[DFT-PBEsol] monoclinic CdMgS3SeZn2 in Pm: polycrystalline shear wave velocity = 2.360 km/s, Debye temperature ΘD from the average sound velocity = 281.1 K